Simulation summary

Crystal; Space group; Case; Theory; Remark; CBM depth below vacuum [eV]; observed
ZrHfO4; P21/m; (010) surface, 3.4 Å film; MS2; -; 2.77; -
CdHgZn2S4; Cm; (010) surface, 5.9 Å film; PBE+D3; -; 3.96; -
YScN2; C2/m; (010) surface, 8.3 Å film; GGA-PBEsol; -; 2.69; -
cubic germanium monotelluride; -; (100)-oriented surface, 6.0 Å thin film; GGA-PBE; doubtful: the cells may differ in a second way, such as a distortion that only some of them made, so their differences needn't come from the stated change; 3.39; GeTe (R3m): electron affinity 4.2 eV (2e+20 carriers per cm³, from Al-Al2O3-GeTe junction, tunnelling)
ordered SnS1.5Se0.5; Cm; two-dimensional crystal, layer count 1; LDA; doubtful; 5.64; -
t-hafnia; -; (100)-oriented surface, 8.9 Å thin film; vdW-DF-cx; -; 1.75; HfO2 (phase not stated): electron affinity 2.5 eV
Al2CO; P-6m2; (11-20) surface, 8.6 Å film; GGA-PBEsol; -; 2.92; -
ordered AlTe0.5Se0.5; -; two-dimensional crystal; GGA-PBE; -; 3.68; -